According to LAK on r²SCAN geometries, an O atom (bonded to 1 Ga and 2 Zn; to 1 Ga and 3 Zn without the defect; 3.49 Å from the defect) at interstitial H (charge -1; as a hydroxyl; nearest metals Ga at 2.2 Å, Zn at 2.4 Å, In at 2.7 Å, Ga at 2.8 Å and Zn at 2.9 Å) in low-density non-crystalline InGaZnO$_4$ (mass density 5.53 g/cm³) (remark: such values missed their lab check; a learned potential made the glass; metals trap two of the electrons, and in HSE06 such forms are almost never as stable as charge +1; includes a lasting rearrangement of the glass; the sign means little, as η is near 1) has a nuclear quadrupole coupling constant C_Q of ¹⁷O of 4.14 MHz.